Calculated properties

## polar orthorhombic (Pca21) ZrO2 with Ti on 6.25% of the cation sites, stress-free, one quasi-random Zr30Ti2O64 cell, uniform polarization reversal with the polar and spacer layers swapping roles
r2SCAN+rVV10 results
mean travel of the anions relative to the cations: 0.559 Å
effective charge of an anion over its travel: -1.97 e

## gas-phase reaction SiCl(CH3)3 + Si(OSiH3)3 → Si(CH3)3 + SiCl(OSiH3)3, second reactant: a molecular model of an E′ centre, which is a threefold Si with an unpaired electron; surface modeled: silica
CCSD(T)//ωB97X-D3(BJ) results
remark: not checked against measurements
reaction enthalpy at 298 K: -7.8 kJ/mol

## melt-quenched amorphous InGaZnO4 (quench rate 3 K/ps), O atom (bonded to 2 In and 1 Zn; 3.19 Å from the defect) at interstitial H (charge +1; as a hydroxyl; nearest metals Ga at 2.3 Å, Ga at 2.7 Å, In at 2.8 Å, Zn at 2.9 Å and In at 3.0 Å)
DFT-r2SCAN results
remark: not checked against measurements; a learned potential made the glass; includes a lasting rearrangement of the glass; without the cell's charged background, about 0.2 eV higher per unit of positive charge; with the core hole its sign may differ
initial-state O 1s binding-energy shift (relative to its element's mean in the defect-free film): -0.54 eV
initial-state O 1s binding-energy shift (relative to the same atom without the defect): -0.05 eV

## gas-phase dissociation ZnMe(OCH2CF3)⁻ → Zn(OCH2CF3)⁻ + CH3
ωB97M-V//ωB97X-D3(BJ) results
remark: not checked against measurements
dissociation energy at 0 K: 1.31 eV

## SiHCl3 on an a-Si3N4 slab with 4.3 NH2 and 4.3 NH per nm², coverage 0.86 × 10¹⁴ cm⁻², molecular state
r2SCAN+rVV10 results
remark: one small patch, and a learned potential made the glass; the surface is metastable, as it has a lower form
deformation energy of the surface: 0.29 eV
deformation energy of the adsorbate: 1.30 eV
interaction energy of the deformed adsorbate and surface: -2.37 eV
nonlocal dispersion term of the adsorption energy: -0.42 eV
zero-point energy change on adsorption: 0.03 eV
highest harmonic wavenumber of the adsorbate: 2304 cm-1

## InP, Ni_In defect
DD-RSH-CAM results
remark: this charge state isn't settled
distance from the Ni atom to its nearest neighbour, P (charge -1): 2.42 Å
displacement of the Ni atom from the lattice site (charge -1): 0.06 Å

## gas-phase unimolecular decomposition of the YCl2I cation to YClI + Cl⁺
ωB97M-V//ωB97X-D3(BJ) results
remark: not checked against measurements
dissociation energy at 0 K: 8.88 eV

## reaction Hf(Cp)* + H* → Hf* + CpH* on Si-terminated HfSi(210) (axes b < c < a)
RPBE//rev-vdW-DF2 results
remark: this method puts whole depositions too far uphill
reaction energy (each species adsorbed separately): 2.45 eV

## initially bare bixbyite In2O3(111), after adsorbing 6.8 HF per nm², 1.78 nm² cell
r2SCAN+rVV10 results
remark: a rebuilt layer, which a real surface needn't reach
number of broken back bonds in the cell: 10

## a free-standing (210) film of 26 cation layers cut from rock salt (Fm-3m) MgO, bare
r2SCAN+rVV10 results
remark: not checked against measurements
mean bond length of O bound to 4 cations (at the surface): 2.06 Å
mean Bader charge of O bound to 4 cations (at the surface): -1.66 e
mean bond length of O bound to 5 cations (at the surface): 2.04 Å
mean Bader charge of O bound to 5 cations (at the surface): -1.66 e

## the reaction Ti(NH3)F3* → Ti(NH2)(HF)F2* on N/Ti-terminated TiN(100)
optB88-vdW//rev-vdW-DF2 results
remark: this method puts whole depositions too far uphill
reaction energy (each species adsorbed separately): 1.41 eV

## OH-terminated α-cristobalite SiO2(101) with 4.9 single Si-OH groups per nm², band of the O-H stretch of OH bonded to Hf (the 2nd highest in wavenumber of 3 such; one mode per cell) at the reacting site before the step Hf-O-H* + ZrCl4 → Hf-O-ZrCl3* + HCl (earlier: HfCl4 binds at O-H and loses Cl as HCl, then H2O replaces the grafted group's Cl with OH, releasing HCl (three times)), 1.6 nm² per periodic cell
DFT-PBEsol results
mean length of the stretching bonds: 0.969 Å

## Hf(NEtMe)4 adsorbed on a free monolayer of MoS2, with one top S in 16 missing, coverage 0.72 × 10¹⁴ cm⁻², molecular state
r2SCAN+rVV10 results
remark: the gap nearly closes, so it's sensitive to the cell and method
shortest nonbonded distance from adsorbate H to surface S: 2.80 Å
largest change in Hf-N bond length on adsorption: -0.018 Å
largest change in C-H bond length on adsorption: 0.010 Å

## Y/Ta co-doped tetragonal ZrO2 (P42/nmc) with 6.25% Y and 6.25% Ta on the cation sites, polar-phase (001) in-plane lattice, ε∥ = 0%, this phase in its lowest-energy epitaxial orientation, single quasirandom Zr28Y2Ta2O64 supercell
DFT-r2SCAN results
remark: the same calculation in r2SCAN+rVV10 missed its lab check
energy relative to the polar Pca21 film: 22.3 meV per formula unit

## Ru(0001), with a quarter layer of O in hcp hollows (2×2) versus methylated amorphous SiO2 (a model of SiOCH), with 2.8 Si-CH3 and 1.4 OH per nm², initial uptake of tricarbonyl(2,3-dimethylbutadiene)ruthenium with no inhibitor, under 10 Pa of precursor
transition-state theory on r2SCAN+rVV10 (no better than guessing on published processes) results
remark: this method missed its lab check on sticking probabilities; first steps on ideal surfaces, not a film's selectivity; one patch of a glass that a learned potential made; the limits are for a further step that takes 1 s or no time; the slab may have a lower form; this approach missed its lab check on selectivity; uptake on O-covered Ru may be too high; uptake on SiOCH may be too low
lower limit of log10 of the uptake rate on O-covered Ru over that on SiOCH (250 °C): 12.0
lower limit of log10 of the uptake rate on O-covered Ru over that on SiOCH (350 °C): 11.1
upper limit of log10 of the uptake rate on O-covered Ru over that on SiOCH (250 °C): 13.6
upper limit of log10 of the uptake rate on O-covered Ru over that on SiOCH (350 °C): 13.7

## wurtzite BeO in P63mc, Mg_Be defect, uncharged
r2SCAN + T-matrix results
remark: not checked against measurements
resonant phonon-scattering frequency: 6.6 THz

## Si(100)-(2×1):H with one H per dimer atom versus amorphous SiO2 with 4.1 OH nm⁻², initial uptake of HfCl4 after the inhibitor (dimethylamino)trimethylsilane (100 Pa; a full layer wherever it stays), under 10 Pa of precursor
transition-state theory on ωB97M-V//r2SCAN+rVV10 (no better than guessing on published processes) results
remark: r2SCAN+rVV10 missed its lab check on sticking probabilities; first steps on ideal surfaces, not a film's selectivity; one patch of a glass that a learned potential made; the limits are for a further step that takes 1 s or no time; the slab has a lower form; this approach missed its lab check on selectivity; uptake on SiO2 may be too high
lower limit of log10 of the uptake rate on H-terminated Si over that on SiO2 (150 °C): -9.1
lower limit of log10 of the uptake rate on H-terminated Si over that on SiO2 (250 °C): -7.3
upper limit of log10 of the uptake rate on H-terminated Si over that on SiO2 (150 °C): -2.2
upper limit of log10 of the uptake rate on H-terminated Si over that on SiO2 (250 °C): -1.7

## rearranged configuration of clean monoclinic HfO2(001) after HCl adsorption at 5.7 molecules/nm², 1.05 nm² slab cell
HSE06//r2SCAN+rVV10 results
remark: a rebuilt layer, which a real surface needn't reach
highest occupied level of the slab's upper half (relative to vacuum): -8.21 eV
lowest unoccupied level of the slab's upper half (relative to vacuum): -2.83 eV

## orthorhombic TiSi2 in Fddd, chlorine trapped by the silicon vacancy, Cl coordination: 5 Ti + 9 Si, vacancy E_f included, Cl ref.: HCl with H2 evolved, Si ref.: pure element
DFT-r2SCAN results
remark: not checked against measurements
solution energy (without zero-point energy): 1.99 eV
solution energy (with zero-point energy): 1.99 eV

## In-Ga-Zn oxide (amorphous, 5:1:6 metal atomic ratio), O atom (bonded to 2 In and 1 Zn; 2.61 Å from the defect) at an O vacancy holding two H (charge 0; as two H on metals; the missing O was bonded to 3 In; nearest metals In at 2.0 Å, In at 2.4 Å, In at 2.5 Å, In at 2.6 Å and In at 3.1 Å)
DFT-r2SCAN results
remark: such values missed their lab check; a learned potential made the glass; includes a lasting rearrangement of the glass
quadrupole coupling C_Q of ¹⁷O: 5.06 MHz
field-gradient asymmetry η: 0.72

## diamond (C), V_C defect, M_tot = 0 μ_B at q = 0, M_tot = 1 μ_B at q = -1, metastable state at q = -1
DD-r2SCAN results
remark: the spin is unsure; may be a broken-symmetry spin state; such values missed their lab check
vertical emission energy if radiative (electron capture at charge 0): 2.72 eV
vertical photoionization energy (electron release from charge -1): 2.97 eV
vertical emission energy if radiative (hole capture at charge -1): 2.62 eV
vertical photoionization energy (hole release from charge 0): 2.86 eV

## α-Al2O3, N_O-H_i complex, charge -1, spin 1/2, about C1 symmetry, nucleus: O with 4 Al at 1.85 to 1.94 Å and 1 H at 2.03 Å, 2.03 Å from the atom with the most spin
DD-PBE0 on HSE06 geometries results
remark: this charge is never the stable one
isotropic ¹⁷O hyperfine coupling a: -42.0 MHz
axial ¹⁷O hyperfine coupling b (A∥ = a + 2b): -9.21 MHz
quadrupole coupling eQVzz/h of ¹⁷O: 2.20 MHz
net spin on the atom (in its Voronoi cell): 0.050 electrons

## gas-phase dissociation SnMeBr3 → SnMeBr2 + Br
CCSD(T)//ωB97X-D3(BJ) results
remark: not checked against measurements
bond dissociation energy at 0 K: 3.21 eV

## borophosphosilicate glass with a 3:2:14 molar ratio of boron to phosphorus to silicon (model composition Si28B6P4O75), reaction B-O + H2 → B-H + H-O of one molecule with one B-O bond, one site chosen for a low-lying TS, bond length 1.37 Å, attacked B neighbors: 3 O, leaving O neighbors: 1 B + 1 Si, B–O–Si angle: 129°
r2SCAN on r2SCAN+rVV10 geometries results
remark: barely checked against measurements; the glass is a bond-switching model; probably about 0.2 eV too low, to judge by coupled cluster on molecules; the highest of 2 saddles
transition-state energy (relative to the free gas and the empty glass): 1.84 eV
activation barrier (from the molecule's lowest state beside the bond): 1.37 eV

## NH2/H-terminated Si(100)-(2×1) (one of each per dimer, all NH2 on the same side of the dimer row), band of the symmetric N-H stretch of NH2 bonded to Si (3 modes per cell) at the reacting site before the step N-H* + SiMe3(NMe2) → N-SiMe3* + HNMe2, 1.2 nm² per periodic cell
r2SCAN+rVV10 results
remark: not checked against measurements; this method's intensities are noisy on Si and Ge, and weak ones by twofold or more
infrared intensity (per cell, field normal to the surface): 11 km/mol

## WOF4* + Si* -> WOF3* + SiF* step on the Si-terminated tetragonal WSi2(112) slab
r2SCAN+rVV10//rev-vdW-DF2 results
remark: this method puts whole depositions too far uphill; the surface itself rearranges
reaction energy (each species adsorbed separately): -2.19 eV

## Pca2₁ ZrO2 with 6.25% Gd on cation sites, compensated by vacancies on 1.56% of O sites, (001) layer strained biaxially by +2%, random alloy modelled by a single Zr30Gd2O63 SQS, no domain walls, long axis as 1 and polarization direction as 3, fluorite taken as the nonpolar reference
r2SCAN+rVV10 results
remark: not checked against measurements
piezoelectric constant e33: -1.90 C/m²
piezoelectric constant e31: -2.32 C/m²
piezoelectric constant e32: -1.92 C/m²
piezoelectric constant e15: -0.34 C/m²
piezoelectric constant e24: 0.67 C/m²

## SiH2(NHtBu)2 adsorbed on hydroxylated hexagonal La2O3(0001), with 10.0 OH per nm², coverage 0.83 × 10¹⁴ cm⁻², molecular state
rev-vdW-DF2//r2SCAN+rVV10 results
remark: not checked against measurements; one of several forms of this termination; the surface is metastable, as it has a lower form; a bond of the surface opens
adsorption energy (negative if bound): -0.95 eV

## transition state of the gas-phase ligand exchange MoH2Cp2 + SiH3N(CH3)2 → MoH(N(CH3)2)Cp2 + SiH4, on the S = 0 spin surface
ωB97X-D3(BJ) results
Mo-H distance (breaking bond): 2.29 Å
Mo-H Mayer bond order (breaking bond): 0.28
Si-N distance (breaking bond): 1.86 Å
Si-N Mayer bond order (breaking bond): 0.70
Mo-N distance (forming bond): 2.71 Å
Mo-N Mayer bond order (forming bond): 0.22

## La atom dissolved interstitially in amorphous LaAlO3, charge state +3, averaged over cells
DD-PBE0 on r2SCAN geometries results
remark: not checked against measurements; a learned potential made the glass
barrier to migrate 10 Å from its lowest site: 4.21 eV

## Ir(111) slab with a p(2×2) array of O adatoms in threefold fcc positions (¼ monolayer), C atom (in C4H10Al; bonded to 3 H and C; one of 2 alike) of reacted AlEt3 (split into C4H10Al (on Ir and O) and C2H5 (on O)), adsorbate coverage of 0.98 per nm²
RPBE ΔSCF on r2SCAN+rVV10 geometries results
remark: not checked against measurements; other products may be lower
core-level C 1s binding-energy shift (relative to C bonded to 3 H and C in gaseous AlEt3, after adding the adsorbate-free surface's work function): -0.77 eV

## metathesis reaction Ga(C2H5)3 + BH3 → GaH(C2H5)2 + BH2CH2CH3 in the gas phase
CCSD(T)//ωB97X-D3(BJ) results
remark: not checked against measurements
reaction enthalpy at 298 K: -20.6 kJ/mol